Simulation summary

r²SCAN predicts that a pair of substitutional manganese (replacing copper) and interstitial nitrogen atoms in Cu in Fm-3m (108-site supercell, pair separation 4.05 Å, 1 common host neighbor, N coordinated by 6 Cu) (remark: not checked against measurements) has a binding energy (positive for attraction) of 0.008 eV.
RPBE on rescaled r²SCAN geometries predicts that the Cu-B pair (Cu on Al's site and interstitial B) in Al in Fm-3m (108-site supercell, 3.59 Å apart, sharing 3 host neighbours, B beside 6 Al) (remark: not checked against measurements; takes r2SCAN's k-mesh correction, which is too large for this functional; may not be converged with the k-mesh) has a binding energy (positive for attraction) of 0.057 eV.